Calculated properties

crystal & method & energy referenced to the starting point [eV] \\
\hline
Si: silicon with 1 B and 1 P added, and 4 Si removed, structure 8fe38b & r²SCAN & -0.77 \\
HfO2: monoclinic HfO2 with 2 N and 1 Si added, and 1 Hf and 1 O removed, structure eeaa5c & PBEsol & -1.00 \\
SiO2: α-quartz with 2 B and 3 O added, in charge state −2, structure b60a63 & PBEsol & -2.40 \\
InSe: monolayer InSe with 2 O and 1 H added, and 1 In and 1 Se removed, structure 5daa6f & r²SCAN & -3.32 \\
GaN: GaN with 1 F, 1 O and 2 H added, and 1 Ga and 1 N removed, in charge state −1, structure 60b5c7 & PBEsol & -0.57 \\
WS2: monolayer WS2 with 1 S and 3 H added, structure 95a3ee & PBEsol & -2.67 \\
SiC: 4H-SiC with 2 Al, 1 C and 1 N added, and 2 Si removed, in charge state −2, structure 21e48a & PBEsol & -4.79 \\
Ru: the Ru(0001) surface with 1 Cl, 1 O and 2 H added, structure 914c99 & r²SCAN & -0.31 \\
InP: InP with 1 Si and 2 H added, and 2 In removed, structure 3bca13 & PBEsol & -0.26 \\
Ge: germanium with 2 C and 1 N added, and 4 Ge removed, in charge state −1, structure 1f0c9b & PBEsol & 1.05 \\
AlN: AlN with 1 Ge, 1 O and 1 H added, and 1 Al and 2 N removed, structure ec6509 & PBEsol & -2.92 \\
MoSe2: monolayer MoSe2 with 3 H added and 2 Se removed, structure 9bc075 & PBEsol & -0.15 \\
BN: monolayer hexagonal BN with 1 Al and 4 C added, and 1 B removed, structure bc7719 & PBEsol & -0.41 \\
MoS2: monolayer MoS2 with 4 O added, structure 079e97 & PBEsol & -5.87 \\
Al2O3: α-Al2O3 with 2 N added and 1 O removed, in charge state −2, structure 861e49 & r²SCAN & -1.79 \\
InAs: the InAs(110) surface with 1 O and 1 Si added, structure 554baa & PBEsol & 1.29 \\